First-principles data

* HfGeO4 (I41/amd): mTASK electron effective mass 0.52 m₀
* triclinic F$_{2}$OTe (P1): r2SCAN+D3(BJ) calculated minimum direct energy gap 3.783 eV
* orthorhombic GaSnSr$_{2}$ (Amm2): r2SCAN+D3(BJ) (remark: doubtful: it includes the strain energy of another functional's geometry) formation energy per atom -0.70 eV per atom
* ZrPb2S5Se (P3m1): DFT-LDA (remark: without LO-TO splitting) top zone-centre optical mode 305 cm^-1